First-principles data

r²SCAN+rVV10 gives an unsupported w-AlN(10-10) film (P6_3mc, 6 cation layers) (unterminated 3×2 slab cell, 92 Å², 1 Lu replacing Al, dopants in the middle of the slab) (remark: not checked against measurements) a solution energy (taking up rock-salt LuN and giving off wurtzite AlN) of 1.711 eV per Lu and an abs. change in face-to-face E_vac offset (doped vs. undoped) of 0.07 eV.

r²SCAN on r²SCAN+rVV10 geometries gives a free-standing (-111) film of 6 cation layers cut from monoclinic (P21/c) ZrO2 (bare, doped with 2 Lu for Zr and 1 O vacancy per 44 Å² cell, dopants in the middle layers) (remark: not checked against measurements) a solution energy of Lu taking up bixbyite Lu2O3 and giving off monoclinic ZrO2 of 0.695 eV per Lu and an abs. change in face-to-face E_vac offset (doped vs. undoped) of 0.04 eV.

r²SCAN on r²SCAN+rVV10 geometries gives a free-standing rutile (P42/mnm) TiO2(110) slab with 6 cation layers ((2×1) surface supercell, unpassivated, 2 Lu_Ti + 1 V_O per 38 Å², dopants in the top cation layer) (remark: not checked against measurements) a solution energy (taking up bixbyite Lu2O3 and giving off rutile TiO2) of 0.587 eV per Lu and a doping-induced change in the vacuum level difference (dopant-side surface minus opposite surface) of -0.55 eV.